Simulation summary

Co4Ni3Pt8 [I4/mmm] by PBEsol => ρ_calc 16.73 g cm⁻³, signed distance to the hull of all other phases (positive above) 0 meV per atom, density of states at the Fermi energy 1.02 per eV per atom
KLi2Ba2F7 [I4/mmm] by r2SCAN+rVV10 => ρ_calc 4.44 g cm⁻³, signed distance to the hull of all other phases (positive above) 55 meV per atom, E_coh per atom 4.89 eV atom⁻¹
Y7Pd2Au [Cmc21] by BEEF-vdW => ρ_calc 6.20 g cm⁻³, density of states at the Fermi energy 1.23 per eV per atom
MgHfO3 [R-3] by r2SCAN => ρ_calc 7.27 g cm⁻³, signed distance to the hull of all other phases (positive above) 56 meV per atom, E_coh per atom 6.73 eV atom⁻¹
Cs3BiSe4 [Pnma] by r2SCAN+rVV10 => ρ_calc 4.47 g cm⁻³, signed distance to the hull of all other phases (positive above) 88 meV per atom, E_coh per atom 2.92 eV atom⁻¹
ZrMoN [P4/nmm] by r2SCAN+rVV10 => ρ_calc 8.33 g cm⁻³, signed distance to the hull of all other phases (positive above) 30 meV per atom, E_coh per atom 6.92 eV atom⁻¹, density of states at the Fermi energy 0.39 per eV per atom
half-Heusler HfRhAs by r2SCAN => ρ_calc 10.72 g cm⁻³, signed distance to the hull of all other phases (positive above) -92 meV per atom, E_coh per atom 5.96 eV atom⁻¹
La3Bi2Ga3O12 [I41/acd] by r2SCAN => ρ_calc 6.96 g cm⁻³, signed distance to the hull of all other phases (positive above) 117 meV per atom, E_coh per atom 5.38 eV atom⁻¹